First-principles data

CdMg3O4 [R3m] by DFT-LDA => CBM effective mass 0.31 m₀
half-Heusler HfCoBi [F-43m] by N12 (remark: doubtful) => CBM effective mass 1.38 m₀
Br3Cl4I [Pm] by MVS (remark: doubtful) => CBM effective mass 2.53 m₀
LuInV2O8 [I-4m2] by r2SCAN meta-GGA => CBM effective mass 2.14 m₀
AcAg2BS3Se [P1] by GGA-PBEsol => CBM effective mass 0.54 m₀
FeLi3Nb3Os2Sn3 [Imm2] by GGA-PBEsol (remark: doubtful) => CBM effective mass 0.38 m₀
GaVO4 [C2/m] by r2SCAN meta-GGA (remark: doubtful) => CBM effective mass 1.93 m₀
Li2YBiTe4 [P2/m] by SCAN (remark: doubtful) => CBM effective mass 0.26 m₀
La2O8ScY [Cm] by DFT-LDA (remark: doubtful) => CBM effective mass 3.31 m₀
MgGeAsP [I212121] by GGA-PBEsol => CBM effective mass 0.16 m₀
Ca4F4SSe [Cmmm] by GGA-PBEsol => CBM effective mass 0.60 m₀
O8ScV2Y [I-4] by r²SCAN+D3(BJ) => CBM effective mass 2.16 m₀
Al3AsSb2 [P-4m2] by r2SCAN meta-GGA => CBM effective mass 0.21 m₀
I2Mg2S3Sb2Se [Cm] by DFT-LDA => CBM effective mass 0.31 m₀
CdO3Sr2 [Immm] by GGA-PBEsol => CBM effective mass 0.31 m₀
CdNa2SnTe4 [I-4] by DFT-LDA => CBM effective mass 0.19 m₀
BaNbBiO6 [P312] by r²SCAN+D3(BJ)-ATM => CBM effective mass 0.54 m₀
BaZrS3 [R-3c] by vdW-DF-C09 => CBM effective mass 0.30 m₀
Sb2S2Te [R3m] by HSE06+D3(BJ) => CBM effective mass 0.50 m₀
GaLi2O4Sc [I-4] by HSEsol => CBM effective mass 0.52 m₀
AlInSe6Zn3 [R3] by GGA-PBEsol => CBM effective mass 0.13 m₀
In4GaP5 [I-4] by DFT-LDA => CBM effective mass 0.05 m₀
At2I [C2] by optB86b-vdW => CBM effective mass 0.69 m₀
Li2N9Na [C2/m] by r2SCAN meta-GGA => CBM effective mass 1.34 m₀
Ba4BrFN2 [R-3m] by GGA-PBEsol => CBM effective mass 0.59 m₀
cesium tetrachlorozincate [I4/mmm] by PBEsol+D3 => CBM effective mass 0.53 m₀
Be4Br6ClI [P1] by rVV10 => CBM effective mass 0.34 m₀
Cl4F2Rb2Sn [C2/m] by AM05 => CBM effective mass 0.80 m₀
magnesium germanium nitride [I-42d] by GGA-PBEsol => CBM effective mass 0.23 m₀
Ca2HgZnTe4 [R3m] by GGA-PBEsol => CBM effective mass 0.09 m₀
AlIn3Si2S2 [C2] by mBEEF => CBM effective mass 0.13 m₀
Br2Cl2Li2Zn [Cmm2] by GGA-PBEsol => CBM effective mass 0.38 m₀